- L10 AgAu in P4/mmm: PBE ρλ along the c-axis 10.34 10⁻¹⁶ Ω m², mixing energy relative to Au and Ag in the Fm-3m structure -61.84 meV per atom
- HfZr5N6 in C2/m, F substituting for N (next to 2 Hf and 4 Zr), 8.33% F: PW91 density of electronic states g(E) within roughly 0.4 eV on either side of the Fermi level 0.329 states/eV per atom
- Ag2AlF5 in P4/mmm: PBEsol (remark: doubtful) hole effective mass (harmonic mean over directions) 2.232 m_e
- dhcp Al(0001) surface, 11.6 Å film: PBE work function Φ 3.87 eV [experiment: Al (phase not stated): work function = 4.2 eV (value at 0 K)]